Within r²SCAN, an In atom (bonded to 6 O; 3.65 Å from the defect) at an O vacancy holding two H (charge 0; as two H on metals; the missing O was bonded to 3 In and 1 Zn; nearest metals In at 2.1 Å, In at 2.3 Å, Zn at 2.3 Å, In at 2.4 Å and Zn at 2.9 Å) in amorphous InGaZnO$_4$ (a-InGaZnO$_4$) (remark: not checked against measurements; a learned potential made the glass; includes a lasting rearrangement of the glass; with the core hole its sign may differ) is found to have an initial-state In 1s core-level binding energy shift relative to the In average in the defect-free film of 0.09 eV and an initial-state ΔBE(In 1s) vs. the same atom without the defect of -0.01 eV.